First-principles data

h-BN, C–Si complex (C_N–Si_B), at the measured lattice, charge +1, spin 1/2, about Cs symmetry, nucleus: Si with 3 N at 1.67 to 1.94 Å and 1 C at 1.74 Å, part of the defect, 1.74 Å from the atom with the most spin by DD-PBE0 on HSE06 geometries (remark: the isotropic part lacks core polarization) => isotropic ²⁹Si hyperfine parameter A_iso 38.3 MHz, anisotropic ²⁹Si hyperfine constant b (A∥ = a + 2b) -4.30 MHz
beta-Si3N4, Al–Ti complex (Al_Si–Ti_Si), charge 0, spin 1/2, about C1 symmetry, nucleus: Si with 4 N at 1.72 to 1.77 Å, 1.77 Å from the atom with the most spin, the lower in isotropic coupling's size of 2 such by PBEsol on HSE06 geometries (remark: the isotropic part lacks core polarization) => isotropic ²⁹Si hyperfine parameter A_iso 15.2 MHz, anisotropic ²⁹Si hyperfine constant b (A∥ = a + 2b) 0.23 MHz
4H-SiC, Ir interstitial defect (Ir_i), 4H polytype, charge 0, spin 1/2, about C1 symmetry, nucleus: Si with 3 C at 1.81 to 2.03 Å and 1 Ir at 2.14 Å, 2.87 Å from the atom with the most spin by r2SCAN on HSE06 geometries (remark: the isotropic part lacks core polarization) => isotropic ²⁹Si hyperfine parameter A_iso -75.6 MHz, anisotropic ²⁹Si hyperfine constant b (A∥ = a + 2b) -3.97 MHz
α-quartz SiO2, Re incorporated on the Si sublattice (Re_Si), charge 0, spin 1/2, about C2 symmetry, nucleus: Si with 4 O at 1.60 to 1.63 Å, 3.13 Å from the atom with the most spin, mean of 2 alike by DD-PBE0 on HSE06 geometries (remark: the isotropic part lacks core polarization) => isotropic ²⁹Si hyperfine parameter A_iso -3.08 MHz, anisotropic ²⁹Si hyperfine constant b (A∥ = a + 2b) -0.77 MHz
diamond cubic Si, vacancy–Li complex (Va_Si–Li_i), charge +1, spin 1, about C3v symmetry, nucleus: Si with 4 Si at 2.35 to 2.36 Å, 3.69 Å from the atom with the most spin, mean of 6 alike by r2SCAN on HSE06 geometries (remark: the isotropic part lacks core polarization) => isotropic ²⁹Si hyperfine parameter A_iso -9.30 MHz, anisotropic ²⁹Si hyperfine constant b (A∥ = a + 2b) -2.28 MHz
hexagonal La2O3 in P-3m1, trigonal, Si–vacancy complex (Si_La–Va_La), charge -1, spin 1/2, about C1 symmetry, nucleus: Si with 4 O at 1.63 to 1.68 Å and 1 La at 3.25 Å, part of the defect, 3.85 Å from the atom with the most spin by HSE (remark: this charge is never the stable one; the isotropic part lacks core polarization) => isotropic ²⁹Si hyperfine parameter A_iso 0.23 MHz, anisotropic ²⁹Si hyperfine constant b (A∥ = a + 2b) -0.24 MHz
sinoite (Si2N2O), vanadium incorporated on the Si sublattice, charge -2, spin 3/2, about C1 symmetry, nucleus: Si with 1 O at 1.64 Å and 3 N at 1.65 to 1.76 Å, 3.28 Å from the atom with the most spin by HSE (remark: the isotropic part lacks core polarization) => isotropic ²⁹Si hyperfine parameter A_iso -14.7 MHz, anisotropic ²⁹Si hyperfine constant b (A∥ = a + 2b) -0.69 MHz
HfSiO4 in I41/amd, tetragonal, N–P complex (N_O–P_Si), charge -1, spin 1/2, about C1 symmetry, nucleus: Si with 4 O at 1.61 to 1.63 Å, 3.65 Å from the atom with the most spin by r2SCAN on HSE06 geometries (remark: this charge is never the stable one; the isotropic part lacks core polarization) => isotropic ²⁹Si hyperfine parameter A_iso -1.49 MHz, anisotropic ²⁹Si hyperfine constant b (A∥ = a + 2b) -0.93 MHz
monoclinic ZrO2 in P21/c, C on O's site next to Si on Zr's site, charge +3, spin 1/2, on the O site with 3 Zr at a mean 2.09 Å, about C1 symmetry, nucleus: Si with 4 O at 1.71 to 1.84 Å and 1 C at 1.85 Å, part of the defect, 1.85 Å from the atom with the most spin by r2SCAN on HSE06 geometries (remark: the isotropic part lacks core polarization) => isotropic ²⁹Si hyperfine parameter A_iso -50.5 MHz, anisotropic ²⁹Si hyperfine constant b (A∥ = a + 2b) -5.36 MHz
zinc-blende Si0.5Ge0.5, Co incorporated on the Si sublattice (Co_Si), an ordered alloy, charge -1, spin 1, about Cs symmetry, nucleus: Si with 4 Ge at 2.39 to 2.41 Å, 3.93 Å from the atom with the most spin, mean of 4 alike by r2SCAN on HSE06 geometries (remark: the isotropic part lacks core polarization) => isotropic ²⁹Si hyperfine parameter A_iso -10.6 MHz, anisotropic ²⁹Si hyperfine constant b (A∥ = a + 2b) -1.32 MHz